PdV2 in P4/nmm, #129, P = 2 GPa by PBEsol (remark: without LO-TO splitting) -> highest phonon wavenumber at q = 0 (without LO–TO splitting) 336 1/cm